Calculated properties

Compound, Symmetry, System, Method, Remark, Result
otherwise clean GaN(10-10) containing one Mg in the nearest equivalent top site not bonded to the site, -, "reaction CH3* + H* → CH4(g) (recombinative desorption) at two bonded surface atoms (Ga-CH3 and N-H), 1.32 nm² cell", HSE06-D3(BJ)//r2SCAN+rVV10, not checked against measurements, "energy of reaction to the separated products 1.56 eV; reaction energy to the adsorbed products, before desorption 1.27 eV; desorption energy of the volatile product 0.29 eV"
anatase TiO2(001) without adsorbates, -, "etch step HBr(g) → Br (on 1 Ti) + H (on 1 O), with the surface's Ti-O parted (HBr splitting its H-Br bond, starting over Ti and O), 1.28 nm² cell", HSE06-D3(BJ)//r2SCAN+rVV10, "not checked against measurements; the surface is metastable, as it has a lower form", product energy with respect to the separated reactants -2.50 eV
a-InGaZnO (In:Ga:Zn = 1:3:2), -, "H atom (neighbours Ga at 1.75 Å (which has 4 O), Zn at 1.81 Å (4 O); nearest O at 2.45 and 2.62 Å) at interstitial H (charge -1; as H on metal; nearest metals Ga at 1.8 Å, Zn at 1.8 Å, Zn at 2.8 Å, In at 2.9 Å and Ga at 3.1 Å)", HSE06 on r2SCAN geometries, "such values missed their lab check, which had only other elements; a learned potential made the glass; usually not the lowest form at this charge", electric quadrupole coupling constant C_Q of the ²H nucleus 0.035 MHz; asymmetry parameter η of the electric field gradient tensor 0.81
out-diffusion of carbon at the (10-11) face of ruthenium, -, "1.5 C atoms/nm², from its most stable site up to 2.15 Å deep to that on the surface", RPBE + harmonic transition-state theory on rescaled rev-vdW-DF2 geometries and vibrations, the same calculation in rev-vdW-DF2 missed its lab check, common logarithm of the first-order rate constant (s⁻¹) at 200 °C 12.9; common logarithm of the first-order rate constant (s⁻¹) at 300 °C 13.0; common logarithm of the first-order rate constant (s⁻¹) at 400 °C 13.0
alpha-Al2O3, R-3c, "Ge on Al's site next to interstitial O, charge 0, spin 1/2, about C1 symmetry, nucleus: O with 1 O at 1.85 Å and 3 Al at 1.85 to 2.01 Å, part of the defect and with the most spin", HSE06 hybrid DFT, this charge is never the stable one, p-orbital spin population in the atom's PAW sphere 0.457 electrons
the reaction O2* → 2 O* on Ir(211) precovered with 1.6 (MeCp) per nm², -, 1.82 nm² cell, harmonic transition-state theory on RPBE//rev-vdW-DF2, an adsorbed state may be short-lived; no saddle was found on the path, log10 of the forward rate constant in s⁻¹ at 200 °C 12.9; log10 of the forward rate constant in s⁻¹ at 300 °C 13.0; log10 of the forward rate constant in s⁻¹ at 400 °C 13.0
Co, P63/mmc, "F_i diffusion, ferromagnetic, at the highest saddle for diffusion in three dimensions, F next to 7 Co", RPBE, "rough, from a coarse k-mesh", relaxation volume 16.4 Å^3
MgO, Fm-3m, "interstitial P, charge -1, no free-carrier scattering, 1e20 defects/cm³", r2SCAN + T-matrix and Boltzmann transport, this method missed its lab check on dopants that give free carriers; the defect's scattering is probably a little low, ⟨τ_ph-def⁻¹⟩ at 2 THz (IFC perturbation only) 17 ns⁻¹; ⟨τ_ph-def⁻¹⟩ at 3 THz (IFC perturbation only) 150 ns⁻¹; ⟨τ_ph-def⁻¹⟩ at 4 THz (IFC perturbation only) 430 ns⁻¹; ⟨τ_ph-def⁻¹⟩ at 6 THz (IFC perturbation only) 450 ns⁻¹; ⟨τ_ph-def⁻¹⟩ at 8 THz (IFC perturbation only) 240 ns⁻¹; ⟨τ_ph-def⁻¹⟩ at 12 THz (IFC perturbation only) 330 ns⁻¹